{"compound": "Cs2AgSb", "space_group": "Cmcm", "method": "DFT (r2SCAN)", "magnetic moment [μ_B/atom]": 0.0}